Relaxed structures from a DFT study of these cases:
- an O vacancy with added F near the interface of monoclinic HfO2(001) on amorphous SiO2
- an O vacancy near the interface of monoclinic HfO2(001) on amorphous SiO2

They can include metastable forms and reference structures, such as a clean host or a free molecule. Learned potentials proposed many of the starting structures, and made any amorphous part.

A periodic cell (FHf50O178Si39, net moment 1 μB), relaxed in r2SCAN:
268
Lattice="11.4649 0 0 0.1224 11.5557 0 0 0 26.6217" pbc="T T T"
O 0.524 4.071 0.039
O 10.48 1.827 0.091
O 2.876 8.642 0.074
O 7.943 8.835 0.114
O 3.439 11.311 0.069
O 1.169 6.723 0.191
O 6.152 4.162 0.281
O 2.773 2.284 0.504
O 9.644 5.29 0.532
O 0.585 9.297 0.512
O 7.441 0.244 0.625
O 5.473 7.011 0.734
Hf 5.664 11.397 0.695
Hf 3.562 6.789 0.931
Hf 9.995 9.005 0.977
Hf 0.772 2.221 1.204
Hf 7.756 4.486 1.23
Hf 9.12 0.764 1.397
Hf 4.726 3.198 1.366
Hf 2.401 10.096 1.536
Hf 0.138 5.577 1.575
O 3.606 4.904 1.725
Hf 6.838 7.973 1.678
O 1.175 0.297 1.757
O 8.301 2.673 1.793
O 5.881 9.72 1.891
O 10.637 7.347 2.002
O 5.475 1.451 2.351
O 10.139 10.672 2.407
O 0.92 3.762 2.524
O 7.76 6.152 2.469
O 3.295 8.355 2.545
O 10.804 1.734 2.719
O 8.623 8.655 2.733
O 3.881 10.974 2.727
O 6.297 4.021 2.801
O 1.677 6.281 2.812
O 3.562 2.869 3.218
O 8.143 0.532 3.29
O 10.36 5.122 3.253
O 1.283 9.748 3.302
O 5.887 7.572 3.478
Hf 7.152 2.288 3.652
Hf 2.631 4.631 3.674
Hf 9.532 6.978 3.733
Hf 4.84 9.347 3.723
Hf 0.323 11.547 3.653
Hf 3.958 1.059 3.995
Hf 10.861 3.328 4.13
Hf 1.776 7.93 4.134
Hf 8.681 10.268 4.12
Hf 6.338 5.688 4.163
O 1.938 0.807 4.357
O 4.34 5.402 4.443
O 8.852 3.029 4.471
O 6.653 9.999 4.481
O 11.244 7.623 4.561
O 5.878 1.29 5.017
O 1.328 3.616 5.068
O 8.259 5.894 5.128
O 3.666 8.255 5.135
O 10.556 10.527 5.068
O 11.15 1.442 5.313
O 4.358 10.746 5.307
O 6.602 3.771 5.358
O 2.074 6.058 5.392
O 8.956 8.365 5.397
O 3.611 2.018 5.897
O 8.265 11.263 5.942
O 10.512 4.263 5.963
O 5.989 6.618 6.031
O 1.411 8.89 6.008
Hf 6.25 11.095 6.218
Hf 1.594 1.707 6.267
Hf 8.487 4.01 6.339
Hf 3.944 6.383 6.345
Hf 10.91 8.6 6.455
Hf 9.905 0.398 6.719
Hf 5.307 2.799 6.713
Hf 0.82 4.953 6.735
Hf 7.798 7.24 6.789
Hf 3.144 9.666 6.752
O 11.046 6.61 7
F 6.751 9.108 7.03
O 2.103 11.414 6.98
O 8.935 2.196 7.102
O 4.355 4.566 7.112
O 6.191 1.087 7.631
O 1.68 3.296 7.673
O 4.026 7.929 7.725
O 10.876 10.299 7.668
O 8.586 5.608 7.781
O 0.084 1.283 7.923
O 4.895 10.497 7.865
O 7.012 3.633 7.972
O 2.375 5.891 8.019
O 9.271 8.183 8.033
O 0.368 7.895 8.428
O 8.801 0.066 8.522
O 4.32 2.493 8.542
O 11.175 4.675 8.584
O 6.663 7.062 8.639
O 2.296 9.47 8.646
Hf 7.889 1.865 8.899
Hf 1.098 11.13 8.891
Hf 3.34 4.249 8.98
Hf 5.568 8.768 9.004
Hf 10.315 6.486 9.105
Hf 4.681 0.623 9.258
Hf 0.139 2.876 9.351
Hf 7.101 5.225 9.435
Hf 2.241 7.515 9.434
Hf 9.375 9.807 9.376
O 2.672 0.464 9.551
O 7.335 9.549 9.677
O 9.6 2.444 9.825
O 5.104 4.928 9.839
O 6.561 0.856 10.241
O 11.257 10.186 10.215
O 1.983 3.307 10.256
O 8.959 5.402 10.407
O 4.396 7.808 10.395
O 0.444 1.031 10.548
O 7.305 3.31 10.518
O 0.487 6.462 10.494
O 5.064 10.276 10.477
O 2.906 5.705 10.617
O 9.736 7.953 10.721
O 4.287 1.646 11.036
O 1.98 8.713 11.098
O 8.937 10.94 11.143
O 11.194 3.786 11.246
Hf 2.279 1.321 11.509
O 6.708 6.15 11.481
Hf 9.181 3.618 11.576
Hf 4.693 5.965 11.642
Hf 7.009 10.481 11.572
Hf 6.078 2.231 11.787
Hf 3.77 9.463 11.841
Hf 10.737 11.538 11.837
Hf 1.366 4.855 11.856
Hf 11.529 8.216 11.861
O 2.86 11.124 12.155
O 7.481 8.775 12.344
Hf 8.366 7.036 12.378
O 4.981 3.918 12.45
O 9.581 1.65 12.771
O 2.47 2.995 12.762
O 1.443 7.003 12.836
O 10.947 9.846 12.755
O 7.143 0.677 12.864
O 7.56 3.082 13.041
O 4.028 7.753 13.006
O 5.342 10.57 13.024
O 9.305 4.936 13.071
O 0.638 0.674 13.18
O 3.294 5.433 13.282
O 10.404 7.077 13.256
O 4.701 1.678 13.549
Si 3.893 3.232 13.491
Si 8.196 1.707 13.628
O 0.433 4.809 13.588
Si 2.783 6.924 13.703
Si 10.535 5.55 13.945
Si 4.956 0.132 14.18
O 7.966 6.891 14.337
O 1.592 9.856 14.297
Si 0.786 11.311 14.499
O 3.809 3.539 15.039
O 3.827 11.161 15.015
O 10.758 11.005 15.104
O 2.461 7.481 15.197
O 6.058 0.294 15.346
O 8.154 1.682 15.251
O 10.354 5.285 15.534
O 8.991 9.027 15.483
Si 1.661 8.846 15.585
Si 8.19 7.625 15.742
O 1.447 0.467 15.754
O 0.111 8.636 15.986
Si 10.346 9.716 16.005
Si 6.825 1.421 16.199
Si 2.874 11.226 16.304
O 5.953 2.791 16.387
Si 4.563 3.645 16.448
O 6.75 7.875 16.409
O 4.741 5.23 16.71
O 2.462 9.7 16.722
O 8.987 6.838 16.948
Si 10.211 5.792 17.062
O 3.437 0.437 17.537
O 3.521 3.078 17.538
O 0.122 6.505 17.527
O 10.135 10.21 17.513
O 7.142 0.823 17.667
O 4.556 7.757 17.664
Si 6.074 8.346 17.78
O 6.321 9.93 17.849
Si 4.185 6.19 17.9
O 2.608 6.03 18.121
O 9.968 4.653 18.23
Si 3.075 1.783 18.375
O 1.497 1.775 18.69
Si 1.166 6.357 18.744
Si 6.997 11.131 18.693
Si 10.021 10.594 19.06
O 4.986 5.673 19.209
O 6.651 7.72 19.178
O 10.755 0.376 19.334
O 8.433 10.775 19.378
O 1.235 7.721 19.589
O 3.956 1.8 19.714
Si 10.688 4.369 19.688
O 0.641 5.157 19.695
Si 0.365 1.474 19.814
O 5.892 11.415 19.834
O 10.973 2.82 20.002
Si 6.136 6.445 20.032
O 10.689 9.426 19.97
O 7.379 5.47 20.317
O 1.793 10.11 20.439
Si 0.678 8.92 20.489
Si 4.787 0.814 20.678
O 9.793 4.879 20.94
O 1.14 0.986 21.173
O 3.643 0.004 21.532
O 5.824 1.704 21.529
O 5.447 6.824 21.463
Si 8.319 5.023 21.554
Si 2.164 11.232 21.563
O 5.213 4.193 21.967
O 0.533 8.463 22.043
O 7.741 3.598 22.137
Si 6.24 3.004 22.367
Si 5.022 5.699 22.546
O 8.286 6.19 22.704
O 1.688 10.606 23.007
O 3.529 5.82 23.09
Si 0.73 9.321 23.399
O 5.984 5.824 23.845
O 6.06 2.496 23.905
Si 7.377 6.594 24.002
O 10.758 9.79 23.954
O 10.118 0.683 24.321
O 7.099 8.156 24.27
O 11.229 2.972 24.399
O 1.694 4.683 24.352
Si 3.207 5.175 24.549
O 8.264 10.405 24.505
O 3.528 1.429 24.575
O 1.328 8.396 24.584
O 10.688 5.484 24.749
Si 9.795 10.751 24.802
Si 4.803 2.432 24.897
O 4.122 3.887 24.941
Si 0.319 4.348 25.052
Si 11.081 1.6 25.192
O 8.126 6.011 25.326
Si 7.261 9.405 25.305
O 1.119 1.061 25.655
O 3.447 6.234 25.689
O 5.928 10.186 25.73
Si 9.675 6.202 25.778
Si 2.754 1.085 25.961
O 10.134 7.711 26.004
Si 1.376 8.207 26.182
O 5.211 1.825 26.365
O 9.968 10.756 26.423

A periodic cell (FHf50O178Si39, charge +2, net moment 1 μB), relaxed in r2SCAN:
268
Lattice="11.4649 0 0 0.1224 11.5557 0 0 0 26.6217" pbc="T T T"
O 0.523 4.088 0.024
O 10.473 1.849 0.076
O 2.88 8.65 0.064
O 7.935 8.854 0.1
O 3.432 11.327 0.071
O 1.18 6.737 0.196
O 6.122 4.166 0.285
O 2.768 2.301 0.493
O 9.638 5.301 0.525
O 0.585 9.313 0.486
O 7.439 0.272 0.594
Hf 5.67 11.411 0.633
O 5.477 7.019 0.717
Hf 3.565 6.79 0.888
Hf 9.992 9.024 0.944
Hf 0.765 2.245 1.183
Hf 7.737 4.508 1.208
Hf 4.696 3.197 1.347
Hf 9.113 0.797 1.364
Hf 0.122 5.591 1.548
Hf 2.393 10.105 1.513
O 3.595 4.921 1.738
Hf 6.822 8.008 1.652
O 1.173 0.32 1.755
O 8.288 2.703 1.793
O 5.847 9.745 1.878
O 10.627 7.367 1.996
O 5.458 1.468 2.351
O 10.117 10.705 2.387
O 0.899 3.784 2.518
O 7.741 6.178 2.453
O 3.276 8.362 2.544
O 10.8 1.762 2.718
O 8.606 8.681 2.718
O 6.284 4.046 2.808
O 1.642 6.279 2.825
O 3.836 10.976 2.764
O 3.519 2.863 3.206
O 10.311 5.125 3.219
O 8.118 0.564 3.259
O 1.229 9.742 3.25
O 5.867 7.585 3.472
Hf 0.201 0.01 3.614
Hf 7.128 2.305 3.645
Hf 2.607 4.63 3.658
Hf 9.486 6.974 3.68
Hf 4.821 9.357 3.711
Hf 3.964 1.067 3.99
Hf 10.843 3.366 4.116
Hf 6.312 5.704 4.143
Hf 1.759 7.942 4.086
Hf 8.658 10.319 4.065
O 1.924 0.799 4.392
O 8.839 3.045 4.5
O 4.312 5.399 4.471
O 6.648 10.017 4.465
O 11.213 7.56 4.563
O 5.854 1.321 5.025
O 10.535 10.555 5.038
O 1.289 3.645 5.082
O 8.206 5.937 5.118
O 3.627 8.256 5.14
O 11.132 1.477 5.32
O 4.362 10.732 5.329
O 6.583 3.797 5.375
O 2.046 6.085 5.409
O 8.936 8.393 5.387
O 3.584 2.068 5.884
O 10.483 4.399 5.95
O 1.345 8.993 5.9
O 8.269 11.332 5.904
O 5.948 6.635 6.051
Hf 1.581 1.76 6.239
Hf 8.469 4.072 6.313
Hf 3.914 6.357 6.332
Hf 10.846 8.621 6.308
Hf 6.274 10.98 6.26
Hf 9.901 0.426 6.666
Hf 5.306 2.763 6.68
Hf 3.082 9.677 6.689
Hf 0.758 5.072 6.753
Hf 7.694 7.362 6.774
O 2.131 11.464 7.023
O 8.972 2.244 7.127
O 4.363 4.551 7.133
O 11.299 6.867 7.244
O 6.741 9.165 7.16
O 10.877 10.288 7.643
O 6.208 1.066 7.658
O 1.643 3.375 7.697
O 4.001 7.976 7.745
O 8.559 5.677 7.786
O 0.096 1.299 7.935
O 4.756 10.538 7.91
O 7.015 3.643 7.982
O 2.434 5.943 8.035
O 9.345 8.209 8.072
O 8.784 0.054 8.498
O 4.266 2.444 8.522
O 2.007 9.306 8.495
O 11.133 4.711 8.622
O 6.656 7.07 8.713
Hf 1.114 11.137 8.848
Hf 7.91 1.884 8.854
Hf 3.313 4.227 8.95
Hf 5.544 8.77 8.854
Hf 10.224 6.505 9.055
Hf 4.688 0.625 9.248
Hf 0.178 2.894 9.341
Hf 9.495 9.864 9.3
Hf 7.088 5.215 9.42
Hf 2.446 7.557 9.443
O 2.721 0.25 9.662
F 7.426 9.479 9.737
O 9.644 2.408 9.859
O 5.098 4.883 9.866
O 0.492 7.125 9.942
O 11.275 10.137 10.186
O 6.593 0.813 10.263
O 2.03 3.17 10.285
O 4.393 7.737 10.367
O 0.467 0.988 10.533
O 7.346 3.284 10.501
O 8.955 5.382 10.451
O 5.208 10.194 10.47
O 2.827 5.603 10.624
O 9.645 7.898 10.816
O 4.335 1.626 11.055
O 2.1 8.848 11.115
O 8.948 10.934 11.075
O 11.261 3.861 11.245
Hf 2.317 1.209 11.526
O 6.715 6.124 11.528
Hf 9.249 3.565 11.557
Hf 4.696 5.927 11.63
Hf 7.005 10.705 11.577
Hf 6.109 2.293 11.784
Hf 0.125 8.237 11.754
Hf 10.748 11.549 11.824
Hf 3.858 9.458 11.868
Hf 1.571 4.581 12.016
O 7.341 8.659 12.244
Hf 8.549 6.777 12.345
O 3.06 11.144 12.329
O 4.995 3.874 12.515
O 1.484 6.866 12.569
O 10.967 9.841 12.683
O 7.189 0.768 12.848
O 9.622 1.664 12.785
O 2.541 2.887 12.826
O 7.627 3.141 13.031
O 4.018 7.724 12.988
O 5.487 10.547 13.049
O 0.699 0.635 13.114
O 9.401 4.935 13.074
O 8.024 9.466 13.065
O 10.546 7.029 13.213
O 3.303 5.399 13.266
O 4.765 1.606 13.603
Si 3.975 3.103 13.571
Si 2.731 6.888 13.6
Si 8.242 1.774 13.661
O 0.521 4.727 13.662
Si 10.655 5.537 13.979
Si 5.027 0.061 14.241
O 1.591 9.803 14.235
O 8.082 6.991 14.271
Si 0.838 11.278 14.453
O 10.791 11.025 15.028
O 3.822 3.5 15.077
O 2.308 7.405 15.069
O 3.937 10.996 15.056
O 8.189 1.72 15.269
O 6.163 0.252 15.352
Si 1.607 8.8 15.535
O 10.424 5.317 15.551
O 8.963 9.119 15.579
O 1.548 0.418 15.671
Si 8.23 7.664 15.738
O 11.522 8.646 15.937
Si 10.356 9.79 16.013
Si 6.873 1.397 16.239
Si 2.917 11.13 16.297
O 5.964 2.74 16.399
O 6.76 7.839 16.355
Si 4.575 3.595 16.5
O 4.767 5.175 16.735
O 2.438 9.613 16.673
O 9.025 6.857 16.918
Si 10.26 5.83 17.088
O 3.455 0.354 17.527
O 10.267 10.377 17.492
O 3.522 2.999 17.552
O 0.153 6.57 17.554
O 4.577 7.722 17.62
O 7.19 0.788 17.691
Si 6.095 8.313 17.744
O 6.343 9.9 17.813
Si 4.206 6.162 17.904
O 2.626 6.002 18.088
O 10.017 4.684 18.238
Si 3.085 1.693 18.385
O 1.508 1.664 18.692
Si 7.031 11.07 18.699
Si 1.216 6.381 18.759
O 6.678 7.687 19.135
Si 10.072 10.598 19.073
O 4.998 5.663 19.22
O 8.47 10.683 19.347
O 10.735 0.383 19.485
O 1.361 7.74 19.598
O 3.987 1.715 19.702
Si 10.733 4.389 19.704
O 0.672 5.2 19.715
O 5.937 11.351 19.848
Si 0.399 1.467 19.867
O 10.758 9.375 19.887
O 11.053 2.845 19.995
Si 6.168 6.432 20.024
O 7.412 5.46 20.307
O 1.822 10.148 20.446
Si 0.741 8.929 20.474
Si 4.835 0.765 20.688
O 9.821 4.872 20.95
O 1.207 1.018 21.22
O 5.872 1.691 21.498
O 5.484 6.82 21.454
Si 8.342 5.013 21.554
Si 2.21 11.244 21.593
O 3.819 11.537 21.57
O 5.234 4.182 21.944
O 0.553 8.481 22.026
O 7.762 3.59 22.137
Si 6.261 2.993 22.347
Si 5.037 5.688 22.523
O 8.297 6.179 22.706
O 1.718 10.605 23.026
O 3.539 5.811 23.056
Si 0.747 9.325 23.389
O 5.982 5.812 23.836
O 6.054 2.482 23.884
Si 7.373 6.583 23.99
O 10.778 9.798 23.952
O 10.116 0.695 24.304
O 1.69 4.701 24.332
O 7.1 8.149 24.255
O 11.227 2.986 24.384
Si 3.209 5.174 24.514
O 8.272 10.404 24.481
O 3.518 1.426 24.561
O 1.332 8.382 24.569
O 10.683 5.498 24.74
Si 9.801 10.76 24.779
Si 4.795 2.43 24.868
O 4.114 3.884 24.923
Si 0.317 4.362 25.03
Si 11.074 1.615 25.172
O 8.111 6.011 25.33
Si 7.266 9.405 25.271
O 1.109 1.08 25.661
O 3.452 6.229 25.663
O 5.931 10.19 25.7
Si 9.664 6.207 25.764
Si 2.746 1.097 25.948
O 10.125 7.716 26
Si 1.379 8.215 26.164
O 5.2 1.827 26.347
O 9.962 10.774 26.406

A periodic cell (FHf50O178Si39, net moment 1 μB), relaxed in r2SCAN:
268
Lattice="11.4649 0 0 0.1224 11.5557 0 0 0 26.6217" pbc="T T T"
O 0.521 4.08 0.033
O 10.488 1.832 0.083
O 2.876 8.644 0.07
O 7.934 8.843 0.095
O 3.445 11.324 0.066
O 1.161 6.735 0.182
O 6.152 4.168 0.286
O 2.777 2.299 0.495
O 9.644 5.301 0.509
O 0.585 9.314 0.491
O 7.447 0.257 0.602
O 5.452 7.024 0.732
Hf 5.672 11.409 0.679
Hf 3.543 6.786 0.941
Hf 9.993 9.02 0.957
Hf 0.776 2.236 1.201
Hf 7.762 4.493 1.222
Hf 9.119 0.788 1.381
Hf 4.729 3.197 1.371
Hf 2.406 10.103 1.527
Hf 0.132 5.585 1.562
O 3.618 4.903 1.738
Hf 6.825 7.987 1.657
O 1.188 0.315 1.751
O 8.311 2.69 1.791
O 5.869 9.733 1.879
O 10.633 7.357 1.981
O 5.478 1.453 2.35
O 7.75 6.169 2.439
O 10.132 10.694 2.38
O 0.918 3.777 2.523
O 3.294 8.361 2.547
O 10.815 1.752 2.72
O 8.617 8.672 2.704
O 3.868 10.974 2.746
O 6.301 4.026 2.809
O 1.685 6.279 2.795
O 3.552 2.86 3.218
O 10.328 5.117 3.21
O 8.137 0.558 3.262
O 1.253 9.741 3.254
O 5.887 7.577 3.476
Hf 0.219 0.01 3.634
Hf 7.148 2.299 3.675
Hf 2.624 4.623 3.679
Hf 9.495 6.972 3.688
Hf 4.843 9.354 3.726
Hf 3.982 1.058 4.012
Hf 10.864 3.358 4.137
Hf 1.78 7.935 4.107
Hf 8.674 10.307 4.077
Hf 6.326 5.691 4.159
O 1.945 0.796 4.381
O 8.861 3.036 4.492
O 4.327 5.392 4.465
O 11.233 7.556 4.541
O 6.664 10.013 4.454
O 5.876 1.315 5.024
O 10.556 10.554 5.028
O 1.318 3.638 5.081
O 8.223 5.934 5.086
O 3.654 8.25 5.14
O 11.159 1.475 5.315
O 4.381 10.729 5.318
O 6.607 3.786 5.376
O 2.068 6.081 5.394
O 8.956 8.39 5.354
O 3.607 2.042 5.893
O 10.506 4.388 5.941
O 1.369 8.973 5.899
O 8.287 11.315 5.897
O 5.963 6.605 6.049
Hf 1.601 1.748 6.265
Hf 8.486 4.057 6.337
Hf 10.862 8.613 6.315
Hf 6.288 10.965 6.28
Hf 3.93 6.344 6.36
Hf 9.914 0.423 6.686
Hf 5.329 2.748 6.716
Hf 3.114 9.66 6.712
Hf 0.783 5.062 6.774
Hf 7.71 7.361 6.769
O 2.147 11.445 7.003
O 8.996 2.24 7.127
O 4.372 4.529 7.12
O 6.743 9.149 7.134
O 11.327 6.859 7.218
O 10.914 10.276 7.627
O 6.229 1.036 7.656
O 1.668 3.351 7.69
O 8.571 5.677 7.717
O 4.039 7.96 7.745
O 0.118 1.288 7.932
O 4.776 10.521 7.894
O 7.039 3.614 7.982
O 2.456 5.923 8.028
O 9.369 8.213 8.008
O 8.829 0.053 8.471
O 4.308 2.436 8.54
O 2.039 9.297 8.491
O 11.177 4.709 8.601
O 6.711 7.078 8.707
Hf 7.936 1.859 8.907
Hf 5.584 8.762 8.896
Hf 1.149 11.132 8.853
Hf 3.322 4.204 8.973
Hf 10.224 6.508 9.049
Hf 4.747 0.586 9.282
Hf 9.542 9.847 9.307
Hf 0.167 2.892 9.367
Hf 7.103 5.204 9.427
Hf 2.462 7.55 9.478
O 2.744 0.269 9.634
F 7.465 9.553 9.658
O 5.089 4.906 9.829
O 9.651 2.399 9.883
O 0.505 7.111 9.936
O 11.334 10.12 10.169
O 6.629 0.81 10.269
O 2.026 3.168 10.29
O 9.005 5.308 10.265
O 4.416 7.707 10.349
O 5.216 10.221 10.429
O 0.496 0.983 10.529
O 7.333 3.275 10.516
O 2.831 5.588 10.644
O 9.652 7.956 10.699
O 9.002 10.989 11.013
O 4.347 1.609 11.065
O 2.17 8.797 11.129
O 11.245 3.858 11.239
Hf 2.355 1.161 11.535
O 6.764 5.963 11.483
Hf 9.201 3.688 11.569
Hf 4.749 5.899 11.63
Hf 0.114 8.26 11.732
Hf 7.138 10.432 11.719
Hf 10.63 0.04 11.806
Hf 6.153 2.184 11.796
O 6.59 8.435 11.902
Hf 4.004 9.388 11.877
Hf 1.542 4.574 12.03
O 3.086 11.062 12.268
Hf 8.272 7.246 12.435
O 5.017 3.861 12.477
O 1.445 6.856 12.573
O 11.04 9.895 12.66
O 9.676 1.659 12.83
O 2.538 2.873 12.834
O 7.248 0.681 12.897
O 8.27 9.261 12.88
O 7.646 3.088 13.042
O 9.289 5.1 12.985
O 4.011 7.638 12.996
O 0.748 0.646 13.123
O 5.488 10.558 13.096
O 10.46 7.19 13.215
O 3.255 5.34 13.288
Si 3.986 3.135 13.536
O 4.785 1.625 13.598
O 0.388 4.802 13.606
Si 2.702 6.847 13.589
Si 8.281 1.726 13.664
Si 10.53 5.663 13.891
Si 5.024 0.09 14.248
O 1.594 9.801 14.245
O 7.974 6.982 14.384
Si 0.82 11.264 14.434
O 10.766 11.012 15.008
O 3.874 3.508 15.062
O 2.291 7.386 15.065
O 3.902 11.071 15.055
O 8.201 1.71 15.288
O 6.121 0.284 15.405
O 10.335 5.419 15.491
Si 1.604 8.788 15.524
O 1.482 0.388 15.706
O 8.936 9.123 15.654
Si 8.176 7.687 15.811
O 11.52 8.654 15.951
Si 10.349 9.793 16.009
Si 6.884 1.422 16.245
Si 2.881 11.127 16.293
O 5.996 2.78 16.441
O 6.713 7.877 16.439
Si 4.591 3.605 16.492
O 2.452 9.592 16.664
O 4.755 5.187 16.766
Si 10.213 5.847 17.046
O 8.965 6.87 16.999
O 3.522 2.99 17.527
O 0.114 6.568 17.533
O 10.294 10.4 17.491
O 3.398 0.336 17.553
O 7.193 0.815 17.711
O 4.517 7.744 17.664
Si 6.024 8.359 17.798
Si 4.166 6.175 17.916
O 6.268 9.946 17.855
O 2.586 5.995 18.08
O 10.003 4.668 18.187
Si 3.064 1.701 18.37
O 1.487 1.714 18.696
Si 1.172 6.389 18.734
Si 7.016 11.103 18.706
Si 10.063 10.61 19.061
O 6.599 7.749 19.202
O 4.935 5.696 19.255
O 8.458 10.681 19.333
O 10.716 0.4 19.49
O 1.326 7.748 19.577
O 3.965 1.73 19.693
Si 10.694 4.398 19.664
O 0.629 5.214 19.701
Si 0.377 1.489 19.861
O 10.738 9.395 19.901
O 5.951 11.395 19.884
O 11.018 2.861 19.998
Si 6.104 6.468 20.054
O 7.351 5.489 20.306
O 1.807 10.155 20.437
Si 0.725 8.936 20.467
Si 4.812 0.794 20.69
O 9.769 4.895 20.899
O 1.187 1.03 21.211
O 5.824 1.729 21.518
Si 8.305 5.041 21.531
O 5.441 6.848 21.493
Si 2.189 11.255 21.583
O 3.797 11.551 21.562
O 5.206 4.21 21.974
O 0.558 8.479 22.019
O 7.736 3.616 22.123
Si 6.239 3.022 22.364
Si 5.015 5.711 22.564
O 8.277 6.207 22.682
O 1.701 10.613 23.014
O 3.523 5.835 23.102
Si 0.739 9.326 23.386
O 6.067 2.503 23.9
O 5.986 5.828 23.855
O 10.76 9.792 23.927
Si 7.375 6.608 23.987
O 7.091 8.17 24.249
O 10.128 0.687 24.304
O 1.696 4.665 24.346
O 11.216 2.981 24.395
O 8.267 10.412 24.482
O 3.536 1.435 24.569
Si 3.202 5.173 24.554
O 1.331 8.399 24.571
O 10.698 5.5 24.735
Si 9.8 10.754 24.78
Si 4.81 2.438 24.892
O 4.131 3.893 24.933
Si 0.315 4.353 25.044
Si 11.085 1.604 25.183
O 8.133 6.028 25.304
Si 7.26 9.418 25.285
O 1.125 1.071 25.644
O 3.432 6.222 25.702
O 5.929 10.203 25.71
Si 9.679 6.218 25.759
Si 2.758 1.096 25.955
O 10.133 7.728 25.983
Si 1.376 8.217 26.171
O 5.217 1.833 26.361
O 9.969 10.761 26.399
